DFT results

Ge3 Te4 in R3̄m, No. 166 by r²SCAN+rVV10 => κ-weighted median phonon MFP (r2SCAN, BTE, 300 K) 10.6 nm, four-phonon contribution to the total scattering rate of heat-carrying phonons at room temperature (BTE, r2SCAN) 9.6 %